DFT results

Formula  Case  Functional  Remark  Core-level Cr 2p3/2 binding-energy shift (relative to Cr bonded to 6 C in gaseous Cr(CO)6, after adding the adsorbate-free surface's work function) [eV]
Ru(0001), with a quarter layer of O in hcp hollows (2×2)  Cr atom (in C5CrO5; bonded to 5 C, and to 3 Ru of the surface) of reacted Cr(CO)6 (split into C5CrO5 (on Ru) and CO (on Ru)), coverage 0.99 per nm²  PBEsol ΔSCF on r2SCAN+rVV10 geometries  not checked against measurements; other products may be lower; less sure for a transition metal in a compound  -2.32
pristine NiAl(110)  Cr atom (in C5CrO5; bonded to 5 C and O) of reacted Cr(CO)6 (split into C5CrO5 (on Al and Ni) and CO (on Ni)), coverage 1.08 per nm²  PBEsol ΔSCF on r2SCAN+rVV10 geometries  not checked against measurements; other products may be lower; less sure for a transition metal in a compound  -2.71